Compound  Symmetry  System  Method  Electronic density of states near the Fermi level (within about 0.4 eV) [states/eV per atom]
Ge2 Ir1 Pd3 Si2  Pm, monoclinic  Bi atom occupying a Ge lattice site (BiGe) (site 1 of 2), 1 out of 8  HSE  0.211
Al (aluminum)  -  Ta on a lattice site (TaAl), 6.25% Ta doping  DFT-LDA  0.448